DFT results

According to DFT (r2SCAN), Va_O⁰ (site 3 of 6) in ZrHf₃O₈ [Pmm2] (24 atoms per supercell) has a largest shift of a host atom of 0.095 Å.
At the DFT (r2SCAN) level, a neutral O interstitial in Mo2Rh5Co [Amm2] (32-atom cell) shows a largest shift of a host atom of 0.316 Å.
According to DFT (r2SCAN), Bᵢ⁰ in Ga₂Mg₄Sr [Cmmm] (42 atoms per supercell) has a largest shift of a host atom of 0.314 Å.
At the DFT (r2SCAN) level, Mgᵢ⁰ in ScMg₇ [Fm3̄m] (64 atoms per supercell) shows a largest shift of a host atom of 1.299 Å.
According to DFT (r2SCAN), Hᵢ⁰ in AuCo₄Nb [F4̄3m] (24 atoms per supercell) has a largest shift of a host atom of 0.097 Å.
According to r2SCAN+D3(BJ), Seᵢ⁰ in Zr₃HfS₆Se₂ [P1] (24 atoms per supercell) has a largest shift of a host atom of 1.173 Å.
According to DFT (r2SCAN), Nᵢ⁰ in GaMnMg₁₄ [P6̄m2] (48 atoms per supercell) has a largest shift of a host atom of 0.106 Å.
According to DFT (r2SCAN), a neutral Ar interstitial in BaH2O7Br2 [C2/c] (24-atom cell) has a largest shift of a host atom of 0.598 Å.
According to DFT (r2SCAN), Oᵢ⁰ in delafossite AgYbO₂ (28 atoms per supercell) has a largest shift of a host atom of 0.296 Å.
At the DFT (r2SCAN) level, Yᵢ⁰ in GaAu₂Y₃ [P4/mmm] (24 atoms per supercell) shows a largest shift of a host atom of 1.406 Å.
According to DFT (PBEsol), Geᵢ⁰ in Ir₄FeCa₂Ge₃ [P4̄m2] (30 atoms per supercell) (remark: not the ground state) has a largest shift of a host atom of 2.126 Å.
At the DFT (r2SCAN) level, Siᵢ⁰ in ZnLaSi [P6₃/mmc] (36 atoms per supercell) shows a largest shift of a host atom of 1.097 Å.